Simulation summary

InCu3O2 (P2), (100) face, slab thickness = 9.1 Å | DFT-PBE | WF: 3.94 eV